At the RPBE//rev-vdW-DF2 level, the reaction of adsorbed NH3 with adsorbed O to form adsorbed NH2 and adsorbed OH on the Al-terminated (001) surface of θ-phase CuAl2 (remark: not checked against measurements) shows a reaction energy (each species adsorbed separately) of 0.36 eV.
At the r2SCAN level, P→Ir substitution (P in place of Ir) at the Σ3 (111)[1-10] symmetric tilt GB in CsCl-structure IrAl (solute coverage of one atom per 0.62 nm²) (remark: not checked against measurements; the fracture surfaces are metastable) shows a Rice-Wang change in the work of separation per solute atom (negative if embrittling) (solute at its most stable site on either fracture surface) of -2.76 eV, a change in the work of separation per area (solute at its most stable site on either fracture surface) of -0.71 J/m² and a free-surface segregation energy from a substitutional site in bulk IrAl (negative if bound) (solute at its most stable site on either fracture surface) of -4.78 eV.